Calculated properties

formula  space group  theory  average volume per atom [Å^3/atom]
Pt3NiGeSi3  Pm  optB88-vdW  15